α-cristobalite SiO2(101) terminated by 4.9 non-geminal single silanol groups per nm², reaction O-Sb(NMe2)2* + H2O + H2O → O-Sb(NMe2)(OH)* + HNMe2 + H2O (co-reactant's ligand exchange; following O-H* + Sb(NMe2)3 → O-Sb(NMe2)2* + HNMe2; the grafted Sb is bonded to one O of the surface), lateral cell area of 1.63 nm²
functional: HSE06-D3(BJ)//r2SCAN+rVV10
remark: not checked against measurements
coadsorption energy of the two molecules prior to reaction (negative when bound): -1.15 eV
energy of reaction between isolated reactants and isolated products: -0.13 eV
reaction energy from separated reactants to separated products, best site found: -0.31 eV
E_rxn with the gaseous product still adsorbed, relative to the separated reactants: -0.98 eV
E(both gaseous products desorbed) − E(both adsorbed): 0.85 eV

β-Si3N4(0001) surface with 6.0 NH2 and 6.0 NH groups per nm², etch step (*N)2(*NH)Si(NH2) + HF(g) + HF(g) → (*N)2(*NH)SiF + HF(g) + NH3(g) (HF replacing NH2, with a second HF as the proton's relay), A = 1.50 nm² per surface cell
functional: RPBE//r2SCAN+rVV10
remark: not checked against measurements; a proton is already shared or passed in the adsorbed state
coadsorption energy of the two molecules before reaction (negative = bound): -0.99 eV